DFT results

Compound & Symmetry & System & Method & Remark & Result \\
\hline
KAuTe3 & C2/c & - & r2SCAN+rVV10 & - & magnitude of the Au quadrupole coupling constant 576 MHz; highest Au NQR frequency 288 MHz \\
trigonal Cd$_{7}$MgO$_{8}$ & P3m1 & magnesium on the cadmium site, site 1b at 1/3 2/3 0.49, in the growth that favours it most & r2SCAN with HSE06 band edges & - & E$_{form}$ (E$_{F}$ at midgap) 0.05 eV \\
EuAl2Si2O8 & P-3 & - & r2SCAN + spin-orbit coupling & - & magnetic anisotropy constant K -0.060 MJ/m³; E$_{MAE}$ -0.066 meV per magnetic atom \\
monoclinic InNaO$_{8}$W$_{2}$ & P2/c & holes & HSE06 + spin-orbit coupling & - & peak thermoelectric power factor per relaxation time at 600 K 15 ×10¹⁰ W/(m K² s); peak thermoelectric power factor per relaxation time at 900 K 18 ×10¹⁰ W/(m K² s) \\
orthorhombic-I HfO2 & Pbca & Ta on Hf's site, in the growth that favours it most & r2SCAN with HSE06 band edges & - & E$_{form}$ (E$_{F}$ at midgap) -0.92 eV \\
monoclinic BiIrSc$_{4}$ & P2$_{1}$/m & - & r²SCAN & - & V$_{zz}$(Ir) -10.4 ×10²¹ V/m²; (V$_{xx}$ − V$_{yy}$)/V$_{zz}$ at the Ir site 0.01; magnitude of the Ir quadrupole coupling constant 204 MHz; highest Ir NQR frequency 102 MHz \\
orthorhombic CrMgO$_{4}$ & Cmcm & missing oxygen atom, site 8f at 0 0.25 0.04 & r2SCAN with HSE06 band edges & further charges may be stable & number of singly occupied orbitals in the 0 charge state 2 \\
FeRuO4 & I41md & - & r2SCAN+U & - & √⟨u²⟩ per Cartesian component for Fe at 298 K 0.067 Å; √⟨u²⟩ per Cartesian component for Ru at 298 K 0.053 Å; √⟨u²⟩ per Cartesian component for O at 298 K 0.072 Å \\
Sc2NiIr & P4/mmm & - & r²SCAN & - & V$_{zz}$(Ir) -7.48 ×10²¹ V/m²; (V$_{xx}$ − V$_{yy}$)/V$_{zz}$ at the Ir site 0.00; magnitude of the Ir quadrupole coupling constant 148 MHz; highest Ir NQR frequency 73.8 MHz \\
tetragonal K$_{4}$O$_{4}$Os & I4/m & 189Os Mössbauer spectrum & r²SCAN & - & Mössbauer quadrupole coupling of osmium 21.81 mm/s; V$_{zz}$(Os) 30.6 ×10²¹ V/m²; (V$_{xx}$ − V$_{yy}$)/V$_{zz}$ at the Os site 0.00 \\
orthorhombic Al$_{3}$Hf$_{2}$Ir$_{2}$NiTi & Amm2 & 193Ir Mössbauer spectrum & r²SCAN & - & quadrupole splitting (QS) at the Ir site 6.25 mm/s; V$_{zz}$(Ir) 40.3 ×10²¹ V/m²; (V$_{xx}$ − V$_{yy}$)/V$_{zz}$ at the Ir site 0.20 \\
RuB2-type B$_{2}$Os & - & 189Os Mössbauer spectrum & r²SCAN & - & Mössbauer quadrupole coupling of osmium -6.48 mm/s; V$_{zz}$(Os) -9.10 ×10²¹ V/m²; (V$_{xx}$ − V$_{yy}$)/V$_{zz}$ at the Os site 0.94 \\
orthorhombic Ba$_{4}$Fe$_{2}$O$_{10}$Pt & Cmce & - & r2SCAN + spin-orbit coupling & - & Fe orbital magnetic moment (spin quantization axis along a) 0.003 μB; orbital moment of Fe for c-axis magnetisation 0.007 μB \\
monoclinic AuBa$_{4}$Ga & C2/c & - & r²SCAN & - & V$_{zz}$(Au) 19.3 ×10²¹ V/m²; (V$_{xx}$ − V$_{yy}$)/V$_{zz}$ at the Au site 0.93; magnitude of the Au quadrupole coupling constant 255 MHz; highest Au NQR frequency 145 MHz \\
monoclinic FeOsTe$_{4}$ & P2/m & - & r²SCAN & - & V$_{zz}$(Os) -11.6 ×10²¹ V/m²; (V$_{xx}$ − V$_{yy}$)/V$_{zz}$ at the Os site 0.39; magnitude of the Os quadrupole coupling constant 241 MHz; highest Os NQR frequency 124 MHz \\
tetragonal Ni$_{2}$PtRh & I-4m2 & - & r2SCAN + spin-orbit coupling & - & orbital moment of Pt for c-axis magnetisation 0.101 μB; Rh orbital magnetic moment (spin quantization axis along a) 0.058 μB; Pt orbital magnetic moment (spin quantization axis along a) 0.105 μB \\
La$_{3}$Ir$_{0.5}$Sb$_{0.5}$O$_{7}$ & Cmcm & random alloy & r²SCAN & - & average magnitude of the local Ir spin moment (atomic spheres) 0.80 μB \\
monoclinic Co$_{2}$Ni$_{2}$Pt$_{5}$ & C2/m & - & r2SCAN + spin-orbit coupling & - & magnetic anisotropy constant K 3.03 MJ/m³; E$_{MAE}$ 0.58 meV per magnetic atom; μ₀H_K 10 T; magnetic hardness parameter 2.59; upper limit of the energy product 113 kJ/m³ \\
rhombohedral Ag$_{3}$NO$_{3}$Se & R3c & - & r²SCAN & - & rms thermal displacement of O atoms parallel to c at 298 K 0.162 Å; root-mean-square displacement of oxygen perpendicular to the c axis at 298 K 0.137 Å \\
LaAuIn6 & P4/mmm & - & r²SCAN & - & V$_{zz}$(Au) 5.87 ×10²¹ V/m²; (V$_{xx}$ − V$_{yy}$)/V$_{zz}$ at the Au site 0.00 \\
triclinic AlCu$_{4}$In$_{3}$Se$_{8}$ & P1 & holes & r2SCAN + spin-orbit coupling & The undoped crystal's own electrons and holes change the coefficient by 10 μV/K or more up to 10¹⁹ per cm³ at 600 K and up to 10²⁰ at 900 K, and the second set's often at heavier doping and lower temperature too. Those values, of which some even have their sign reversed, hang on the gap, and on giving electrons and holes the same relaxation time. r2SCAN usually makes a gap too narrow. HSE06 gives these bands a gap of 1.01 eV & peak thermoelectric power factor per relaxation time at 600 K 33 ×10¹⁰ W/(m K² s); peak thermoelectric power factor per relaxation time at 900 K 48 ×10¹⁰ W/(m K² s) \\
monoclinic FOY & P2$_{1}$/c & oxygen on the fluorine site, in the growth that favours it most & r2SCAN with HSE06 band edges & - & E$_{form}$ (E$_{F}$ at midgap) -0.36 eV \\
hexagonal As$_{3}$HSr$_{5}$ & P6$_{3}$/mcm & - & r2SCAN+rVV10 and r2SCAN & - & electron polaron effective mass 1.3 m₀ \\
tetragonal BrNTh & P4/nmm & niobium at the thorium position, in the growth that favours it most & r2SCAN+rVV10 with HSE06 band edges & - & formation energy at the VBM for charge state +1 -0.60 eV; formation energy at the VBM for charge state 0 1.29 eV \\
tetragonal AgAl$_{2}$AuLa & I-4m2 & 197Au Mössbauer spectrum & r²SCAN & - & quadrupole splitting (QS) at the Au site -0.37 mm/s; V$_{zz}$(Au) -3.48 ×10²¹ V/m²; (V$_{xx}$ − V$_{yy}$)/V$_{zz}$ at the Au site 0.00 \\
tetragonal B$_{4}$MnNb$_{5}$Ru$_{10}$ & P4/m & - & r2SCAN + spin-orbit coupling & - & magnetic anisotropy constant K -0.018 MJ/m³; E$_{MAE}$ -0.029 meV per magnetic atom \\
rhombohedral CaCoLa$_{2}$ & R3m & - & r²SCAN & - & E$_{coh}$ 3.63 eV atom⁻¹; total density of states (TDOS) at E$_{F}$ 0.78 per eV per atom; unrenormalized Sommerfeld coefficient γ$_{0}$ 7.40 mJ/(mol K²); ρ 4.55 g/cm^3 \\
amorphous gallium-germanium-tellurium (7 at.% Ga, 30 at.% Ge and 63 at.% Te) & - & - & r2SCAN with HSE06's shift & a learned potential made the glass; this method failed a lab check: Tauc gap, between like materials & calculated optical band gap E$_{g}$ from the Tauc plot 0.554 eV \\
orthorhombic B$_{2}$CoIr$_{2}$Lu & Cmmm & - & r²SCAN & - & V$_{zz}$(B) -0.36 ×10²¹ V/m²; magnitude of the B quadrupole coupling constant 0.350 MHz; highest B NQR frequency 0.176 MHz \\
orthorhombic In$_{5}$Sr$_{3}$ & Cmcm & - & r2SCAN + spin-orbit coupling & The undoped crystal's own electrons and holes change the coefficient by 10 μV/K or more up to 10²¹ per cm³ at 300 K, up to 10²¹ at 600 K and up to 10²¹ at 900 K, and the second set's often at heavier doping and lower temperature too. Those values hang on the overlap, and on giving electrons and holes the same relaxation time. r2SCAN can close a real gap. HSE06 gives these bands no gap & S$_{undoped}$(300 K) with DOS scattering 0 uV/K; S$_{undoped}$(600 K) with DOS scattering 4 uV/K; S$_{undoped}$(900 K) with DOS scattering 7 uV/K \\
orthorhombic Ba$_{5}$O$_{2}$P$_{2}$ & Ima2 & - & HSE06 + spin-orbit coupling & - & intrinsic σ/τ at 900 K 7.4e-05 ×10¹⁸ per Ω m s \\
tetragonal AuPd$_{2}$Sc$_{5}$ & I4/mcm & 197Au Mössbauer spectrum & r²SCAN & - & quadrupole splitting (QS) at the Au site 1.27 mm/s; V$_{zz}$(Au) 11.9 ×10²¹ V/m²; (V$_{xx}$ − V$_{yy}$)/V$_{zz}$ at the Au site 0.00 \\